We ran r2SCAN on Ga on the Pt site (Ga_Pt) in Sc₄PtAu₂Zn [No. 166] (1 of 4 replaced) and found that its a is 4.737 Å, its unit-cell edge length c is 23.29 Å, its average of the 8 shortest interatomic distances from the doping site is 2.916 Å and its ΔV_atom/V_atom is 0.397 %.